DFT (r2SCAN) gives Pt substituting for Cr in spinel CdCr2S4 (Fd-3m) (25% Pt) (remark: doubtful: the moment doesn't fit the electron count, so bands are partly filled on this k-mesh) a net spin magnetic moment per cell of 8.294 μ_B and a largest local spin magnetic moment μ<sub>spin</sub> of 3.017 μ_B. WC gives a substitutional Al impurity at the Si site (site 2 of 2) in Ge3 N8 Si3 (C2) (sublattice concentration 1/6) a net spin magnetic moment per cell of 0.999 μ_B and a largest local spin magnetic moment μ<sub>spin</sub> of 0.093 μ_B. DFT (LDA) gives a substitutional Tl impurity at the Cd site in Cd1 Te2 Zn1 (P3m1) (sublattice concentration 1/9) (remark: doubtful) a net spin magnetic moment per cell of 0.385 μ_B and a largest local spin magnetic moment μ<sub>spin</sub> of 0.064 μ_B. DFT-PBE predicts that a neutral missing Ge atom in rutile GeO<sub>2</sub> (P4<sub>2</sub>/mnm) (24-atom host supercell) (remark: doubtful: the moment doesn't fit the electron count, so bands are partly filled on this k-mesh) has a net spin magnetic moment per cell of 3.723 μ_B and a largest local spin magnetic moment μ<sub>spin</sub> of 0.361 μ_B. vdW-DF2 predicts that a neutral missing As atom (site 3 of 3) in Al1 As3 Ga2 (P-4m2) (24-atom host supercell) (remark: doubtful) has a net spin magnetic moment per cell of 0.438 μ_B and a largest local spin magnetic moment μ<sub>spin</sub> of 0.076 μ_B. DFT-PBE predicts that a substitutional Si impurity at the B site in B2 N1 P1 (P-4m2) (Si doping level: 6.25%) (remark: doubtful) has a net spin magnetic moment per cell of 0.181 μ_B and a largest local spin magnetic moment μ<sub>spin</sub> of 0.012 μ_B. DFT (LDA) gives a substitutional Nb impurity at the W site (site 1 of 3) in Mo1 O12 W3 (P4) (sublattice concentration 1/6) (remark: doubtful) a net spin magnetic moment per cell of 0.002 μ_B and a largest local spin magnetic moment μ<sub>spin</sub> of 0.000 μ_B. DFT (r2SCAN) predicts that a substitutional Pt impurity at the In site in Al1 In1 O2 (P6<sub>3</sub>/mmc) (sublattice concentration 1/8) (remark: doubtful) has a net spin magnetic moment per cell of 0.250 μ_B and a largest local spin magnetic moment μ<sub>spin</sub> of 0.033 μ_B. DFT (r2SCAN) predicts that In substituting for Cd in defect chalcopyrite CdAl2S4 (I-4) (1 in 5) has a net spin magnetic moment per cell of 1 μ_B and a largest local spin magnetic moment μ<sub>spin</sub> of 0.288 μ_B. DFT-PBEsol predicts that the neutral Ba self-interstitial in Ba1 O6 Pb1 Ti2 (I4mm) (30-atom host supercell) (remark: doubtful) has a net spin magnetic moment per cell of 0.017 μ_B and a largest local spin magnetic moment μ<sub>spin</sub> of 0.002 μ_B. DFT-PBE predicts that a neutral missing Y atom in Na1 S2 Y1 (R-3m) (28-atom host supercell) (remark: doubtful: the moment doesn't fit the electron count, so bands are partly filled on this k-mesh) has a net spin magnetic moment per cell of 2.847 μ_B and a largest local spin magnetic moment μ<sub>spin</sub> of 0.204 μ_B. mBJ gives a substitutional C impurity at the N site (site 1 of 2) in β-Si<sub>3</sub>N<sub>4</sub> (P6<sub>3</sub>/m) (sublattice concentration 1/16) a net spin magnetic moment per cell of 1 μ_B and a largest local spin magnetic moment μ<sub>spin</sub> of 0.412 μ_B. optB88-vdW gives a substitutional Al impurity at the Si site (site 1 of 2) in Ge1 O8 Si3 (C2) (sublattice concentration 1/6) a net spin magnetic moment per cell of 1 μ_B and a largest local spin magnetic moment μ<sub>spin</sub> of 0.179 μ_B. DFT (LDA) gives Ga substituting for Sn (site 2 of 2) in Sn3GeO8 (Immm) (1 in 6) (remark: doubtful) a net spin magnetic moment per cell of 0.167 μ_B and a largest local spin magnetic moment μ<sub>spin</sub> of 0.024 μ_B. DFT (r2SCAN) gives a neutral missing P atom (site 4 of 4) in Al3 Ga1 In2 P6 (Cm) (36-atom host supercell) (remark: doubtful) a net spin magnetic moment per cell of 0.444 μ_B and a largest local spin magnetic moment μ<sub>spin</sub> of 0.053 μ_B. DFT (r2SCAN) predicts that a substitutional N impurity at the O site (next to 1 W) in Mo1 O6 W1 (P4cc) (sublattice concentration 1/24) (remark: doubtful) has a net spin magnetic moment per cell of 1 μ_B and a largest local spin magnetic moment μ<sub>spin</sub> of 0.545 μ_B.